First-principles data

interstitial H in a stack of orthorhombic Hf0.5Zr0.5O2 between W(001) electrodes with 6.0 more O per nm², 3.1 Å inside the electrode from interface 2, 7.5×10¹³ per cm² by r2SCAN (remark: one site in one model; only its sign was checked against measurements) -> shift of the electron barrier (positive if the effective work function rises) 0.00 eV
bare Ir(111), surface Ir atom (bonded to 9 Ir, and to O of the adsorbate; 0.1 Å above the adsorbate-free surface's top heavy atom; one of 3 alike) beside intact adsorbed O3, coverage 0.98 per nm² by r²SCAN on r²SCAN+rVV10 geometries (remark: at best metastable, as a reacted form is lower) -> Bader charge of Ir (ground state) 0.24 e, Bader charge of Ir (with the core hole, counting its charge) 0.06 e, range of the initial-state Ir 4f7/2 shifts over the like atoms (highest less lowest) 0.30 eV
clean W(110), dicarbonyl(methylcyclopentadienyl)(nitrosyl)molybdenum adsorbed on a full inhibitor layer of aniline (bound by aniline → C6H6N* + ½ H2; 2.0 per nm²), less one molecule per cell,, 1.48 nm² slab cell, gas phase at 10 Pa by transition-state theory on optB88-vdW//r²SCAN+rVV10 (remark: not checked against measurements; the adsorbed molecule has taken so much charge that it has all but reacted; with estimated vibrations) -> log10 of the equilibrium fractional coverage by the intact molecule, ignoring reactions (250 °C) 0.0
Ti atom at an interstitial site inside a suspended 2H-WSe2 monolayer by rev-vdW-DF2 (remark: the same atoms are lower as another defect; not checked against measurements) -> binding energy of the free neutral atom to the sheet (positive if bound) 2.20 eV
Ti5Si3 [P63/mcm], vacancy-mediated migration of cobalt, Ti sublattice, paired with V_Ti, rich limits at the elemental references or the onset of spontaneous vacancy formation, other compounds not considered by PBEsol on r²SCAN geometries (remark: the same calculation in r2SCAN missed its lab check; diffusion in real samples may be far faster) -> activation energy of diffusion with equilibrium vacancies (Ti-rich) 5.54 eV, activation energy of diffusion with equilibrium vacancies (Si-rich) 4.20 eV
rock-salt TiN [Fm-3m], Sn_Ti-V_Ti complex, ground-state configuration along the migration path by PBEsol (remark: a rival form or path lies close; not checked against measurements) -> lowest principal value of the elastic dipole (positive if it expands the crystal) 5.7 eV, middle principal value of the elastic dipole (positive if it expands the crystal) 6.8 eV, highest principal value of the elastic dipole (positive if it expands the crystal) 7.7 eV
freestanding (001)-oriented monoclinic Hf0.5Zr0.5O2 (P21/c) thin film with a thickness of 2 cation layers, Hf/Zr in alternate layers, double-sided adsorption, 2 H2O per side, cell area 27 Å² by r²SCAN+rVV10 (remark: not checked against measurements; sensitive to the arrangement of H) -> spacing between cation layers 1 and 2 (counted from the face with the higher vacuum level) 2.638 Å
gaseous AlMe(OSiH3), name: methyl(siloxo)aluminium by ωB97M-V//ωB97X-D3(BJ) (remark: not checked against measurements) -> vertical ionization energy 7.36 eV, adiabatic ionization energy 6.41 eV, vertical electron affinity 0.99 eV, adiabatic electron affinity 1.32 eV, anion vertical detachment energy 1.67 eV
aqueous [BF2(OH)2]⁻ → [BF(OH)3]⁻ conversion by H2O with release of HF, pure water as a continuum only, non-dissociated solutes at 1 mol/L by PBE0-D3(BJ)/SMD//B3LYP-D4 (remark: ωB97M-V favors borates' fluorination far too much, to judge by measurements; the continuum hydrates HF too weakly) -> Gibbs energy of reaction at 25 °C 53.8 kJ/mol
F on O's site in amorphous In-Ga oxide (In:Ga = 3:1), mean over 3 sites with 1 In + 2 Ga around the replaced O by HSE06 (remark: a learned potential made the glass; not checked against measurements) -> reaction energy of filling the O vacancy (negative if favourable) (from ½F2, charge +2 when empty and +1 when filled, Fermi level at the conduction band minimum) -3.85 eV
gas-phase reaction Ta(OMe)5 + SiH4 → TaH(OMe)4 + SiH3(OMe) by ωB97M(2)//PBE0-D3(BJ) (remark: not checked against measurements; the saddle lies below the separated products) -> activation enthalpy at 298 K (one step, from separated reactants) 27.1 kJ/mol
tetragonal (P42/nmc) Hf0.5Zr0.5O2 with Ba on 3.12% of the cation sites and compensating vacancies on 1.56% of the O sites, clamped to the polar phase's (001) plane at +1% biaxial strain, in its own lowest orientation, one quasi-random Zr16Hf15BaO63 cell by r²SCAN+rVV10 (remark: the tetragonal cell is distorted, and is tetragonal only on average) -> effective coordination number of O 3.2, mean bond length of O 2.138 Å
dissociation of adsorbed CH2C(C)CH to adsorbed CH2CC and CH on the Ru(0001) surface with CN preadsorbed at a coverage of 3.9 nm⁻², in-plane cell area 1.02 nm² by optB88-vdW//rev-vdW-DF2 (remark: the same calculation in rev-vdW-DF2 missed its lab check on clean surfaces' barriers; the layer rearranges into a higher form than its reference, and a lower one may exist) -> reverse activation barrier from the separately adsorbed products 1.01 eV
NH2/NH-terminated amorphous Si3N4 (4.3 NH2/nm², 4.3 NH/nm²), reaction [C4H7O]H* + RuO4 → [C4H7O]ORuO2(OH)* at a full inhibitor layer of butanal (bound by butanal → C4H8O*; 0.9 per nm²), A = 1.16 nm² per cell by r²SCAN+rVV10 (remark: one patch of a glass that a learned potential made; the slab has a lower form) -> Bader charge of the reacting C atom at the transition state 1.04 e, Bader charge of the reacting H atom at the transition state 0.21 e
gaseous GeMe(OH)3, name: trihydroxy(methyl)germane by ωB97X-D3(BJ) -> Hirshfeld charge on the Ge atom 0.58 e, Hirshfeld charge on the methyl ligand -0.03 e, Hirshfeld charge on each hydroxo ligand -0.19 e
TiAl [P4/mmm], freestanding [001]-oriented nanowire, 0.95 nm in diameter,, indices of the four-atom cell, 18 atoms per repeat, as Al9Ti9 by r2SCAN (remark: magnetic here, unlike the bulk, perhaps spuriously; a lower magnetic state may have been missed) -> largest atomic magnetic moment 1.32 μB, lowest atomic magnetic moment (negative if opposed to the largest) -0.24 μB, net sum of the atomic magnetic moments (per 18-atom cell) 5.67 μB